DFT results

Compound	Space group	Theory	Remark	Mean electron effective mass [electron masses]
ZnCuAgSiSe<sub>4</sub>	I-4, no. 82	DFT-PBEsol	doubtful: the gap is so narrow that the bands may be inverted	0.06